DFT results

La6SnSe5 (space group C2/m) was studied in HSE, where its calculated band gap with spin-orbit coupling equals 0.00 eV.
Within r²SCAN, Ag3InGa3 (space group P6_3/mmc) is found to have a unscreened plasma energy of free electrons of 6.63 eV, a least unscreened plasma energy over polarisations of 6.01 eV, a lowest plasmon of 10.13 eV, a plasmonic quality −ε1/ε2 at 633 nm of 1.8, a sunlight absorbed by an opaque piece of 15 % and a daylight through a 10 nm film of 20 %.
La2AuScTe5 (space group Cmc2_1) was studied in r2SCAN+rVV10, where its mean Bader basin volume (La) equals 23.3 Å³, its mean Bader basin volume (Au) equals 25.1 Å³, its mean Bader basin volume (Sc) equals 11.9 Å³ and its mean Bader basin volume (Te) equals 36.9 Å³.
LaTaSe3 (space group C2/m) was studied in r²SCAN, where its field gradient Vzz (La) equals -3.58 ×10²¹ V/m², its field gradient's asymmetry (La) equals 0.28, its quadrupole coupling size (La) equals 17.8 MHz, its highest NQR line (La) equals 3.79 MHz, its field gradient Vzz (Ta) equals -15.8 ×10²¹ V/m² and its field gradient's asymmetry (Ta) equals 0.68.